Calculated properties

* O-precovered Ru(0001) (0.25 ML, hcp sites, 2×2), surface Ru atom (bonded to 9 Ru, and to O of the adsorbate; 1.2 Å below the adsorbate-free surface's top heavy atom) beside intact adsorbed SO2, surface coverage 0.99 nm⁻²: r²SCAN on r²SCAN+rVV10 geometries net Bader charge of the ruthenium atom in the ground state 0.21 e, Bader charge on core-ionised Ru, counting the hole's positive charge -0.10 e
* polar orthorhombic (Pca21) HfO2 with Sc on 12.5% of the cation sites and W on 6.25% of the cation sites, stress-free, one quasi-random Hf26Sc4W2O64 cell, single domain, axis 1 the long one and 3 along the polarization as counted from fluorite: r²SCAN+rVV10 (remark: not checked against measurements) piezoelectric coefficient d33 -2.2 pm/V, piezoelectric coefficient d31 -5.0 pm/V, piezoelectric coefficient d32 -2.0 pm/V, piezoelectric coefficient d15 -4.4 pm/V, piezoelectric coefficient d24 6.2 pm/V, effective d33,f of a film clamped by its substrate, along c -4.11 pm/V
* hydroxylated (101) face of α-cristobalite SiO₂ with 4.9 OH nm⁻² present as single silanols, band of the bend of CH bonded to two C and O (mixed with the umbrella of CH3 bonded to C; 2 modes per cell) at the reacting site after the step O-SiMe3* + AlMe2(OiPr) → O-AlMe(OiPr)* + SiMe4 (earlier: SiMe3(NMe2) binds at O-H and loses NMe2 as HNMe2), supercell cross-section 1.6 nm²: r²SCAN+rVV10 (remark: such values missed their lab check in r2SCAN+rVV10; the product may have lower forms) intensity-weighted centroid of the harmonic frequencies 1372 cm-1
* non-crystalline InGaZnO₄ formed by cooling at 270 kelvin per picosecond, O atom (of a hydroxyl; neighbours Zn at 2.09 Å (which has 4 O), In at 2.28 Å (6 O), In at 2.52 Å (6 O); H at 0.977 Å; 0.98 Å from the defect) at interstitial H (charge +1; as a hydroxyl; nearest metals Zn at 2.4 Å, Zn at 2.6 Å, In at 2.7 Å, Ga at 3.0 Å and In at 3.0 Å): r²SCAN with a full core hole (remark: such values missed their lab check; a learned potential made the glass; includes a lasting rearrangement of the glass) defect-induced shift of the same atom's O K-edge onset 1.25 eV, defect-induced shift of the same atom's O K-edge absorption centroid 0.58 eV
* a-Ga-Zn-O (cation ratio Ga:Zn = 1:5), Zn atom (bonded to 4 O; 3.80 Å from the defect) at an O vacancy holding one H (charge +1; as H on metal; the missing O was bonded to 2 Ga and 1 Zn; nearest metals Ga at 1.9 Å, Ga at 2.0 Å, Zn at 2.6 Å, Zn at 3.0 Å and Zn at 3.4 Å): DFT (r2SCAN) (remark: not checked against measurements; a learned potential made the glass; without the cell's charged background, about 0.2 eV higher per unit of positive charge; with the core hole its sign may differ) Zn 1s binding energy shift without final-state effects, relative to the Zn average in the defect-free film 0.27 eV, Zn 1s binding energy shift in the initial-state approximation, relative to the same atom without the defect 0.09 eV
* Si(110), with one H on each top Si atom, ordered monolayer of the alkene C12H7F17 (Si-H* + R-CH=CH2 → Si-CH2CH2R*, R = 1H,1H,2H,2H-perfluorodecyl), 2.39 molecules per nm², 1 per cell: rev-vdW-DF2 (remark: this kind of calculation missed its lab check) film thickness from the topmost atom of the uncoated substrate to the topmost atom of the monolayer, ignoring hydrogen 11.4 Å
* hydroxylated (0001) surface of α-Al₂O₃ at a bridging OH coverage of 15.3 nm⁻², band of the antisymmetric Al-O stretch of O bonded to three Al (one mode per cell) at the reacting site after the step O-SiMe3* + AlMe3 → O-AlMe2* + SiMe4 (earlier: SiMe3(NMe2) binds at O-H and loses NMe2 as HNMe2), supercell cross-section 1.4 nm²: rev-vdW-DF2 (remark: the product may have lower forms) mean length of the bonds involved in the stretch 1.802 Å
* Ga7AlAs8 [F-43m], Ta on Ga's site, an ordered alloy, on the 4a site with 4 As neighbours at a mean 2.46 Å: hybrid DFT (HSE06) dNN(Ta–As) at q = +2 2.48 Å, displacement of Ta from the lattice site in charge state +2 0.07 Å, dNN(Ta–As) at q = +1 2.50 Å, displacement of Ta from the lattice site in charge state +1 0.05 Å, dNN(Ta–As) at q = 0 2.51 Å, displacement of Ta from the lattice site in charge state 0 0.01 Å
* gaseous P(OH)(OiPr)2, name: hydroxydiisopropoxyphosphine: binary-encounter-Bethe (BEB) theory on G0W0 levels//ωB97X-D3(BJ) (remark: not checked against measurements) σ_ion (total, electron impact, 70 eV) 25.6 Å², σ_ion (total, electron impact, 100 eV) 25.3 Å², σ_ion (total, electron impact, 200 eV) 20.4 Å², σ_ion (total, electron impact, 500 eV) 12.2 Å², σ_ion (total, electron impact, 1000 eV) 7.40 Å²
* restructured form of adsorbate-free C54-TiSi₂(001) after adsorbing 3.8 O per nm², 1.57 nm^2 surface supercell: r²SCAN+rVV10 (remark: a rebuilt layer, which a real surface needn't reach; from a provisional projection) mean ICOHP of the intact back bonds to Si, Ti before the modification (surface Si bonded to 1 O of the added atoms) -2.86 eV, mean ICOHP of the intact back bonds to Si, Ti after the modification (surface Si bonded to 1 O of the added atoms) -2.92 eV
* reaction Al(N(CH3)2)2(iPr-amd)* → Al(N(CH3)2)(iPr-amd)* + N(CH3)2* on Al-terminated Ni2Al3(10-11), iPr-amd: N,N'-diisopropylacetamidinate: rev-vdW-DF2 dTS(Al-N), breaking bond 3.06 Å, ν_imag of the transition state (magnitude, slab frozen) 112 cm-1, net QTAIM charge on the adsorbate in the transition state -1.16 e, ΔE_ZPE‡ for the forward reaction -0.05 eV
* rhodium silicide (RhSi) [Pnma], manganese diffusion via vacancies, substitutional on the Rh site, paired with a Rh vacancy, b < a < c setting: optB86b-vdW on r²SCAN geometries (remark: the same calculation in r2SCAN missed its lab check; an upper bound) activation energy of diffusion at a fixed vacancy concentration 2.55 eV
* amorphous In-Ga-Zn-O (In:Ga:Zn = 1:4:1), O atom (of a hydroxyl; neighbours Ga at 1.95 Å (which has 4 O), Zn at 2.23 Å (5 O), In at 2.42 Å (5 O); H at 0.984 Å; 0.98 Å from the defect) at an O vacancy holding two H (charge +2; as one H on metal and a hydroxyl; the missing O was bonded to 1 In, 1 Ga and 1 Zn; nearest metals Ga at 2.0 Å, In at 2.2 Å, Zn at 2.2 Å, Ga at 3.2 Å and Ga at 3.8 Å): LAK ΔSCF on r²SCAN geometries (remark: a learned potential made the glass; without the cell's charged background, about 0.2 eV higher per unit of positive charge) core-electron binding energy shift ΔCEBE of O 1s from the O mean in the defect-free film 1.58 eV
* clean CoSi₂(111) with the surface stacking sequence Si/Co/Si, surface Si atom (bonded to 3 Co and 2 Si, and to Cl of the adsorbate; level with the adsorbate-free surface's top heavy atom) beside reacted SnCl4 (split into Cl2Sn (on Co and Si) and 2 × Cl (on Co and Si)), surface coverage 0.91 nm⁻²: RPBE ΔSCF on r²SCAN+rVV10 geometries (remark: its lab check passed, but had no case like this; other products may be lower) BE(Si 2p3/2) relative to the Fermi edge with single-line experimental calibration 99.75 eV, silicon 2p3/2 core-electron binding energy shift (ΔCEBE) from the same level in the substrate 0.25 eV
* wurtzite zinc oxide [P6₃mc], substitutional iridium impurity at the zinc site, charge +2, spin 1/2, about Cs symmetry, nucleus: O with 3 Zn at 2.01 to 2.03 Å and 1 Ir at 2.07 Å, 2.07 Å from the atom with the most spin: hybrid DFT (HSE06) (remark: sensitive to the k-mesh; rough, as it's sensitive to the k-mesh) a_iso(¹⁷O) -1.19 MHz, axial component of the ¹⁷O hyperfine tensor, (A∥ − A_iso)/2 -1.89 MHz
* dissociation of adsorbed Al(N(CH₃)₂)3I into adsorbed Al(N(CH₃)₂)2I and adsorbed N(CH₃)₂ on Al-terminated D0₂₃-ZrAl₃(110): RPBE//rev-vdW-DF2 (remark: this method puts whole depositions too far uphill) ΔEr (each adsorbed species calculated separately) -1.15 eV